DFT results

According to r2SCAN, RhS3U (space group Pnma) has a B0 of 104 GPa.
At the r2SCAN level, AlC2Ta3 MAX phase shows a B0 of 238 GPa.
At the r2SCAN level, AgZn2MnSe4 (space group I-42m) shows a B0 of 58 GPa.
According to r2SCAN, Ag3AuLa2 (space group Pmm2) has a B0 of 65 GPa.
At the r2SCAN level, BiHo5Ni2 (space group I4/mcm) shows a B0 of 65 GPa.
At the r2SCAN level, Ca3In3PtSi2 (space group P-62m) shows a B0 of 69 GPa.
According to r2SCAN+rVV10, Br7IZr3 (space group P3m1) has a B0 of 20 GPa.
At the r2SCAN level, Nb5Ge3B (space group P63/mcm) shows a B0 of 199 GPa.
According to r2SCAN, α-As2BaZn2 has a B0 of 59 GPa.
At the r2SCAN level, Sc3WRu4 (space group R-3m) shows a B0 of 192 GPa.
At the r2SCAN level, Pd8Te (space group I4/mmm) shows a B0 of 170 GPa.
At the r2SCAN level, Al3Cr (space group C2/m) shows a B0 of 97 GPa.
At the r2SCAN level, CaF4Sr (space group P4/mmm) shows a B0 of 81 GPa.
According to r2SCAN, Sr2MnZrS5 (space group Cmc21) has a B0 of 44 GPa.
At the r2SCAN level, Ag2RhY (space group I4/mmm) shows a B0 of 112 GPa.
At the r2SCAN+rVV10 level, AlInSe3 (space group Cmc21) shows a B0 of 34 GPa.